diamond cubic elemental silicon, Zn(Si)-Zn(Si) pair, charge 0, spin 1, about D3d symmetry, nucleus: Si with 4 Si at 2.35 to 2.36 Å, 3.8 Å from the atom with the most spin, mean of 12 alike by PBEsol on HSE06 geometries (remark: the ground state is unsure; probably depends on the cell's size) → site spin magnetisation (Voronoi-cell integration) 0.018 electrons
β-carborundum, point defect C(i), 3C polytype, charge 0, spin 1, about D2d symmetry, nucleus: Si with 4 C at 1.88 to 1.90 Å, 3.05 Å from the atom with the most spin, mean of 4 alike by DFT-HSE06 → site spin magnetisation (Voronoi-cell integration) 0.001 electrons, s-orbital spin population in the atom's PAW sphere 0.001 electrons